DFT results

Compound & Case & Method & Remark & Final-state energy relative to the isolated neutral dangling bond, gas-phase H$_{2}$ and a hole at the InP VBM [eV] \\
\hline
an In dangling bond (backed by two P and one O) near the interface of HfO2 on In-terminated InP(001) & 0.9 Å into the InP from interface 2, the lower cation-terminated (001) face of InP against HfO2, total charge +1, reaction: In-H + H in a bond of the channel → bare In + H2 & HISS & one path at one site in one model; the bonds that change differ from those named; the products have a lower arrangement; not checked against measurements & -1.82 \\